Calculated properties

Calculations on an O atom (bonded to 3 In; to 4 In without the defect; 2.95 Å from the defect) at interstitial H (charge -1; as H on metal; nearest metals In at 1.9 Å, In at 2.0 Å, In at 2.8 Å, In at 2.8 Å and In at 3.1 Å) in amorphous In2O3 with r²SCAN (remark: such values missed their lab check; a learned potential made the glass; usually not the lowest form at this charge; includes a lasting rearrangement of the glass) yield a quadrupole coupling C_Q of ¹⁷O of 3.55 MHz and a field-gradient asymmetry η of 0.54.

With HSE06 on r2SCAN geometries, we obtain for an O atom (bonded to 1 Ga and 2 Zn at 1.79 to 1.97 Å) in non-crystalline InGaZnO₄ formed by cooling at 3 kelvin per picosecond (defect-free, quenched sample 8) (remark: such values missed their lab check; a learned potential made the glass) a quadrupole coupling C_Q of ¹⁷O of 5.07 MHz.

With LAK on r2SCAN geometries, we obtain for an O atom (bonded to 2 In and 1 Ga at 1.88 to 2.19 Å) in amorphous 3:1:1 indium-gallium-zinc oxide (defect-free, quenched sample 3) (remark: such values missed their lab check; a learned potential made the glass; the sign means little, as η is near 1) a quadrupole coupling C_Q of ¹⁷O of -2.99 MHz.

With HSE06 on r2SCAN geometries, we obtain for an O atom (bonded to 3 Ga and 1 Zn; 2.56 Å from the defect) at an O vacancy holding two H (charge +2; as one H on metal and a hydroxyl; the missing O was bonded to 2 Ga and 1 Zn; nearest metals Ga at 1.8 Å, Ga at 1.9 Å, Zn at 2.3 Å, Zn at 2.7 Å and Zn at 3.6 Å) in amorphous Ga-Zn-O with Ga:Zn = 1:2 (remark: such values missed their lab check; a learned potential made the glass) a quadrupole coupling C_Q of ¹⁷O of -2.88 MHz.

Calculations on an O atom (bonded to 4 In at 2.10 to 2.21 Å) in amorphous In-Ga-O with In:Ga = 3:1 (defect-free, quenched sample 2) with LAK on r2SCAN geometries (remark: such values missed their lab check; a learned potential made the glass) yield a quadrupole coupling C_Q of ¹⁷O of 1.38 MHz.

With LAK on r2SCAN geometries, we obtain for an O atom (bonded to 2 In and 1 Ga; 3.79 Å from the defect) at interstitial H (charge +1; as a hydroxyl; nearest metals Ga at 2.3 Å, In at 2.5 Å, In at 2.5 Å, Ga at 2.7 Å and Ga at 2.9 Å) in amorphous In-Ga-O with In:Ga = 1:2 (remark: such values missed their lab check; a learned potential made the glass) a quadrupole coupling C_Q of ¹⁷O of 5.55 MHz.

With r²SCAN, we obtain for an O atom (bonded to 2 In and 2 Zn; 3.98 Å from the defect) at interstitial H (charge -1; as H on metal; nearest metals In at 1.9 Å, In at 1.9 Å, In at 3.1 Å, Zn at 3.1 Å and Zn at 3.2 Å) in amorphous In-Zn-O with In:Zn = 1:2 (remark: such values missed their lab check; a learned potential made the glass; usually not the lowest form at this charge) a quadrupole coupling C_Q of ¹⁷O of 1.55 MHz and a field-gradient asymmetry η of 0.68.

With r²SCAN, we obtain for an O atom (bonded to 1 In and 3 Zn; 3.89 Å from the defect) at interstitial H (charge -1; as a hydroxyl; nearest metals Zn at 2.4 Å, Ga at 2.4 Å, Zn at 2.6 Å, Ga at 2.9 Å and Zn at 3.2 Å) in amorphous 1:3:6 indium-gallium-zinc oxide (remark: such values missed their lab check; a learned potential made the glass; it may ionize in a larger cell; metals trap two of the electrons, and in HSE06 such forms are almost never as stable as charge +1) a quadrupole coupling C_Q of ¹⁷O of -1.77 MHz and a field-gradient asymmetry η of 0.84.

With r²SCAN, we obtain for an O atom (neighbours Ga at 1.88 Å (which has 4 O), Ga at 2.05 Å (5 O), In at 2.27 Å (6 O), In at 2.44 Å (6 O); 3.56 Å from the defect) at interstitial H (charge -1; as H on metal; nearest metals In at 1.9 Å, In at 2.0 Å, Ga at 2.6 Å, In at 2.9 Å and Ga at 3.4 Å) in amorphous In-Ga-O with In:Ga = 1:1 (remark: such values missed their lab check; a learned potential made the glass; usually not the lowest form at this charge; includes a lasting rearrangement of the glass; the sign means little, as η is near 1) a quadrupole coupling C_Q of ¹⁷O of -3.78 MHz and a field-gradient asymmetry η of 0.92.

Calculations on an O atom (bonded to 3 Ga; 2.89 Å from the defect) at an O vacancy holding one H (charge +1; as H on metal; the missing O was bonded to 2 Ga and 1 Zn; nearest metals Ga at 1.9 Å, Ga at 2.0 Å, Ga at 3.2 Å, Ga at 3.3 Å and Zn at 3.5 Å) in amorphous Ga-Zn-O with Ga:Zn = 5:1 with r²SCAN (remark: such values missed their lab check; a learned potential made the glass) yield a quadrupole coupling C_Q of ¹⁷O of 6.05 MHz and a field-gradient asymmetry η of 0.39.

With HSE06 on r2SCAN geometries, we obtain for an O atom (bonded to 1 In and 2 Ga; 3.85 Å from the defect) at interstitial H (charge -1; as H on metal; nearest metals Ga at 1.6 Å, Zn at 2.5 Å, Ga at 2.7 Å, In at 2.9 Å and In at 3.3 Å) in amorphous In-Ga-Zn oxide (In:Ga:Zn = 1:4:1) (remark: such values missed their lab check; a learned potential made the glass; usually not the lowest form at this charge) a quadrupole coupling C_Q of ¹⁷O of 5.81 MHz.

Calculations on an O atom (bonded to 2 In and 2 Ga; 3.70 Å from the defect) at an O vacancy holding one H (charge +1; as H on metal; the missing O was bonded to 3 In and 1 Zn; nearest metals In at 2.1 Å, In at 2.3 Å, Zn at 2.3 Å, In at 2.4 Å and Zn at 3.2 Å) in amorphous 4:2:3 indium-gallium-zinc oxide with LAK on r2SCAN geometries (remark: such values missed their lab check; a learned potential made the glass) yield a quadrupole coupling C_Q of ¹⁷O of 3.09 MHz.

With r2SCAN with semicore states, we obtain for an O atom (bonded to 3 Ga at 1.86 to 1.92 Å) (the 2nd highest in coupling of 3 such) in amorphous Ga-Zn-O with Ga:Zn = 2:1 (defect-free, quenched sample 1) (remark: such values missed their lab check; a learned potential made the glass) a quadrupole coupling C_Q of ¹⁷O of 6.12 MHz.

With HSE06 on r2SCAN geometries, we obtain for an O atom (bonded to 2 In and 1 Ga; 1.52 Å from the defect) at interstitial H (charge -1; as a hydroxyl; nearest metals In at 2.6 Å, In at 2.6 Å, Zn at 2.7 Å, In at 2.8 Å and In at 2.8 Å) in amorphous 4:1:1 indium-gallium-zinc oxide (remark: such values missed their lab check; a learned potential made the glass; metals trap two of the electrons, and in HSE06 such forms are almost never as stable as charge +1) a quadrupole coupling C_Q of ¹⁷O of 3.78 MHz.

Calculations on an O atom (bonded to 1 Ga and 3 Zn; to 1 Ga and 2 Zn without the defect; 3.81 Å from the defect) at an O vacancy holding one H (charge +1; as H on metal; the missing O was bonded to 1 Ga and 3 Zn; nearest metals Ga at 1.7 Å, Zn at 2.1 Å, Zn at 2.1 Å, Zn at 2.3 Å and Ga at 3.0 Å) in amorphous 1:3:2 indium-gallium-zinc oxide with r²SCAN (remark: such values missed their lab check; a learned potential made the glass) yield a quadrupole coupling C_Q of ¹⁷O of -3.68 MHz and a field-gradient asymmetry η of 0.80.

With HSE06 on r2SCAN geometries, we obtain for an O atom (bonded to 4 Zn at 1.91 to 2.02 Å) (the lower in coupling of 2 such) in amorphous Ga-Zn oxide (Ga:Zn = 1:5) (defect-free, quenched sample 2) (remark: such values missed their lab check; a learned potential made the glass) a quadrupole coupling C_Q of ¹⁷O of -1.93 MHz.